{"formula": "AgFeF5", "sg": "C2/c", "xc": "r2SCAN+U", "volume [Å³/atom]": 14.4}